Simulation summary

| crystal | symmetry | functional | average volume per atom [Å3/atom] |
|---|---|---|---|
| W₉C₄ | R32 | r2SCAN | 12.8 |
| Zn₃Cd₈AgTe₁₂ | P1 | r2SCAN | 33.1 |
| Bi₁₆O₄₀S₇Se | P1 | HSE06 | 14.5 |
| CdCs₂Te₂ | Ibam | r2SCANh | 46.2 |
| InPtLa | P6̄2m | r2SCAN | 24.0 |
| KSbO2 | C2/c | r2SCAN | 18.8 |
| TlAl31N32 | P-43m | r2SCAN | 10.6 |
| Ga₁₆CoBi₇S₃₂ | I4 | r2SCAN | 24.4 |